Calculated properties

We ran DFT-PBEsol on the (11-20) face of hexagonal Mg2NiSi (P6_3/mmc) (10.2 Å film) and found that its theoretical band gap is 0.0 eV.
When a neutral Sn-on-Ag antisite in tetragonal Au2AgIn2Sn (P-4m2) (24-atom cell, from the pure elements) is calculated with DFT (r2SCAN) (remark: doubtful), the defect formation energy is -0.5 eV.
We ran hybrid DFT (HSE06) on ZnCdSnGeAs4 (P1) (remark: doubtful: it includes the strain energy of another functional's geometry) and found that its energy of mixing from ZnCdGe2As4 and ZnCdSn2As4 in the P1 structure is 6.229 meV/atom.
When the (100) face of orthorhombic Pb3S2Se (Immm) (8.4 Å film) is calculated with DFT (LDA), the ionization potential is 4.8 eV.
We ran vdW-DF3-opt2 on a thin (100)-oriented layer of BaCaZn (about 14 Å thick (on the ordered crystal's own axes)) and found that its density of states within about 0.2 eV of the Fermi level is 1.012 states/eV per atom.
We ran hybrid DFT (HSE06) on the (101) surface of GdNbO4 (I41/a) (4.7 Å film) and found that its net moment is 1.2 μB per atom.
We ran r2SCAN+D3(BJ) on monoclinic NbSn2Se5S (Cm) and found that its mean distance from S to its 3 nearest neighbours is 2.549 Å and its mean distance from Se to its 3 nearest neighbours is 2.689 Å.
We ran DFT (r2SCAN) on monoclinic Ta4Nb2TiC7 (Cm) and found that its density of states within about 0.4 eV of the Fermi level is 0.334 states/eV per atom.
When the (11-20) face of trigonal InAuCuBi (P3m1) (4.3 Å film) is calculated with hybrid DFT (HSE06), the theoretical band gap is 0.0 eV.
When perovskite CaMoO3 is calculated with hybrid DFT (HSE06) (remark: doubtful: the cells may differ in a second way, such as a distortion that only some of them made, so their differences needn't come from the stated change), the density of states within about 0.4 eV of the Fermi level is 0.383 states/eV per atom.
When trigonal InGa2TeSe2 (P3m1) is calculated with DD-RSH-CAM, the theoretical widest gap near the Fermi level is 1.029 eV and the theoretical gap between filled and empty levels is 1.029 eV.
When triclinic NaTeAsO5 (P-1) is calculated with DFT (r2SCAN), the onset of strong absorption (10 per μm) is 4.128 eV, the reflectance at 589 nm is 10.92 %, the refractive index at 589 nm is 1.987, the extinction coefficient at 589 nm is 0.000, the refractive index at 193 nm is 1.895 and the extinction coefficient at 193 nm is 1.086.
We ran DFT (r2SCAN) on H replacing O (3-fold site) in a sheet of PdSeO3 (palladium selenite) (1 in 18) and found that its net spin moment of the cell is 1 μB and its largest spin moment on one atom is 0.313 μB.
We ran hybrid DFT (HSE06) on a neutral Nb vacancy (next to 1 Nb and 7 Ta) in Ta7Nb9 (Pm-3m) (32-atom cell, Nb-rich) (remark: doubtful: it includes the strain energy of another functional's geometry) and found that its defect formation energy is 3.1 eV.
We ran DFT-PBEsol on Rb replacing Ba in monoclinic Ba2LaTaO6 (C2/m) (25% Rb) and found that its net spin moment of the cell is 1 μB and its largest spin moment on one atom is 0.257 μB.
When the neutral N self-interstitial in tetragonal Ca4Pd2N (I4/mmm) (35-atom cell) is calculated with HSE12s, the density of states within about 0.4 eV of the Fermi level is 0.313 states/eV per atom.
We ran PET-MAD-S 1.6 (machine-learned potential) on the (001) face of orthorhombic V6W5Mo (Immm) (12.9 Å film) and found that its surface energy is 3.3 J/m².
We ran DFT-PBEsol on a neutral Sn vacancy (site 5 of 7) in monoclinic ordered Sn0.4375Si0.5625 (Cm) (48-atom cell) (remark: doubtful: the moment doesn't fit the electron count, so bands are partly filled on this k-mesh) and found that its net spin moment of the cell is 0.500 μB and its largest spin moment on one atom is 0.051 μB.
When the (010) face of monoclinic La2S3 (lanthanum sulfide) (C2/m) (18.9 Å film) is calculated with hybrid DFT (HSE06), the electron affinity is 2.5 eV.
When a thin (101)-oriented layer of Ag2Cu3 (about 8 Å thick, with Ti for the outermost Ag) is calculated with hybrid DFT (HSE06), the net moment is 0.3 μB per atom.
We ran HSE06+D3 on monoclinic As4O2Se3S (Cm) (remark: doubtful: the cell and its end members may not have kept one structure) and found that its energy of mixing from As2OS2 and As2OSe2 in the C2/m structure is -0.583 meV/atom.
When the (101) face of tetragonal Ru2CoAl2 (I4/mmm) (9.0 Å film) is calculated with DFT (r2SCAN) (remark: doubtful), the density of states within about 0.2 eV of the Fermi level is 0.666 states/eV per atom and the spin polarisation near the Fermi level is -19.01 %.
We ran DFT (r2SCAN) on the (101) face of tetragonal Ag2HgI4 (silver tetraiodomercurate) (I-42m) (5.7 Å film) and found that its electron affinity is 3.9 eV.
When the (100) face of monoclinic Sr5Zn2 (C2/c) (9.1 Å film) is calculated with DFT (r2SCAN), the work function is 2.5 eV.
We ran DFT (r2SCAN) on K replacing Ba in tetragonal BaSe2S (P-42_1m) (1 in 8) and found that its lattice constant a is 7.210 Å, its lattice constant c is 4.344 Å, its mean distance from the doped site to its 12 nearest neighbours is 3.537 Å and its change in volume per atom is 0.269 %.
When Bi replacing Se (site 4 of 4) in 4H-niobium diselenide (1 in 24) is calculated with DFT (LDA) (remark: doubtful: the average over energy may be far from the value at the Fermi level itself, and can even change the other way), the density of states within about 0.4 eV of the Fermi level is 0.750 states/eV per atom.
We ran hybrid DFT (HSE06) on the (010) face of orthorhombic MoRhP (Pnma) (7.8 Å film) (remark: doubtful: it includes the strain energy of another functional's geometry) and found that its surface energy is 2.8 J/m².
When a neutral Al-on-Ni antisite in tetragonal Ti2NiAl (I4/mmm) (32-atom cell) is calculated with HISS, the density of states within about 0.4 eV of the Fermi level is 0.604 states/eV per atom.
When Cr replacing Ti (site 2 of 2) in triclinic Ti2WMoC3 (P1) (1 in 8) is calculated with DFT-PBEsol, the substitution energy is 2.2 eV.
When a neutral Ni vacancy (next to 4 Fe, 4 Ni and 4 Pt) in tetragonal Fe2Pt2PdNi3 (P4mm) (32-atom cell) is calculated with DFT-PBEsol, the density of states within about 0.4 eV of the Fermi level is 0.971 states/eV per atom, the spin polarisation near the Fermi level is -54.56 %, the net spin moment of the cell is 35.87 μB and the largest spin moment on one atom is 3.135 μB.
When monoclinic Pb3SnTeSSe2 (C2/m) is calculated with DFT (r2SCAN), the mean distance from S to its 6 nearest neighbours is 3.045 Å and the mean distance from Te to its 6 nearest neighbours is 3.144 Å.
We ran r2SCAN+rVV10 on the (11-20) surface of KMnVF6 (P312) (8.2 Å film) and found that its largest spin moment on one atom is 4.412 μB.